First-principles data

## rhombohedral Ge5Si3 (space group R3m, #160)
DFT-HSE06 results
volume: 21.8 Å³ per atom

## orthorhombic SnCaS3 (space group Pnma, #62)
PET-OMat-S+D3(BJ) (machine-learned potential) results
volume: 22.0 Å³ per atom

## tetragonal Pd2Ta5 (space group I4/mmm, #139), +0.8% biaxial strain in the (001) plane
MACE-MPA-0 (machine-learned potential) results
volume: 17.4 Å³ per atom

## orthorhombic In2AlGaSbAs3 (space group Pmm2, #25)
WC results
volume: 26.8 Å³ per atom

## HgMg4Se4Te (space group Imm2)
DFT-PBEsol results
volume: 28.0 Å³ per atom

## Al2NP (space group P-4m2), -0.8% uniaxial strain along [100]
DFT-r2SCAN results
volume: 14.8 Å³ per atom

## MoSi2-type AlAu2 (space group I4/mmm, #139)
DFT (LDA) results
volume: 15.9 Å³ per atom

## tetragonal ZnCdGe2Sb4 (space group I-4, #82)
SevenNet-l3i5 (machine-learned potential) results
volume: 31.3 Å³ per atom

## rhombohedral Al2Ga3PSb4 (space group R3m, #160)
PET-OMAD-S (machine-learned potential) results
volume: 27.0 Å³ per atom

## W5Ag (space group Cmmm), -1% biaxial strain in the (001) plane
DFT-HSE06 results
volume: 15.9 Å³ per atom

## rhombohedral Zr5SiN8 (space group R-3m, #166)
DFT-r2SCAN results
volume: 12.7 Å³ per atom

## orthorhombic Al5Ag3 (space group Fmm2, #42)
EAM (force field) results
volume: 16.7 Å³ per atom

## monoclinic TaScO4 (space group C2/m, #12)
DFT-HSE06 results
volume: 13.6 Å³ per atom

## trigonal Ta3Ti3C2N4 (space group P3m1, #156)
optPBE-vdW results
volume: 10.5 Å³ per atom

## monoclinic Ti2ZrHfSi2 (space group Cm, #8)
DFT-PBEsol results
volume: 16.9 Å³ per atom

## cubic Co4NbTa3Si4 (space group P-43m, #215)
GAM results
volume: 14.4 Å³ per atom

## rhombohedral K3TeO3F3 (space group R3, #146)
SevenNet-l3i5 (machine-learned potential) results
volume: 18.1 Å³ per atom

## monoclinic In2CdGeSbAs3 (space group Cm, #8), -0.75% uniaxial strain along [010]
SevenNet-l3i5 (machine-learned potential) results
volume: 29.5 Å³ per atom

## hexagonal Ga2Cu2ZrY (space group P-6m2, #187)
PET-MAD-S 1.6 (machine-learned potential) results
volume: 17.8 Å³ per atom

## orthorhombic W3Ge4Si2 (space group C222, #21)
PET-MAD-S 1.6 (machine-learned potential) results
volume: 14.4 Å³ per atom

## tetragonal K2Cs2OAt2 (space group I4/mmm, #139)
DFT-HSE06 results
volume: 43.1 Å³ per atom

## trigonal Nb5TaS6 (space group P-31m, #162)
DFT-r2SCAN results
volume: 15.5 Å³ per atom

## rhombohedral Sn4SiGe5 (space group R3m, #160)
PET-OMAD-S (machine-learned potential) results
volume: 27.0 Å³ per atom

## tetragonal Hg2Mg3O5 (space group I4/mmm, #139)
PET-OMAD-S (machine-learned potential) results
volume: 11.7 Å³ per atom